Within r²SCAN, fcc Cu Σ11 (113)[1-10] symmetric tilt grain boundary containing Zn solute (substituting on the most compressed Cu site, one solute atom per 0.85 nm²) (remark: this method missed its lab check) is found to have a segregation energy from a substitutional site in bulk Cu (negative if bound) of 0.00 eV.